Simulation summary

Within r2SCAN+rVV10, a single Cu adatom atop a coherently strained Pd monolayer on Cu(100) (remark: this method missed its lab check on metal adatoms; the adatom is partly embedded, or the surface buckles under it; the added element's arrangement is assumed) is found to have an adsorption energy from the free atom (negative if bound) of -3.662 eV.